Formula & Symmetry & Functional & Relative energy of the chalcopyrite form by the RPA [meV per atom] & Absolute RPA energy difference from the chalcopyrite form [meV per atom] \\
\hline
KIrS$_{2}$ & R$\bar{3}$m & the RPA on a second structure type (on r2SCAN's orbitals) & 307 & 307 \\